Q: What does DFT (PBE) give for InAg₂ [Pmm2, no. 25] (+2.4% (100) biaxial strain, out-of-plane dimension fixed) (remark: doubtful)?
A: The E(ε) − E(0) is 9.523 meV per atom.